CaIrF6 [R-3, rhombohedral] by r²SCAN → modulus of rigidity 12 GPa, elastic modulus (E) 29 GPa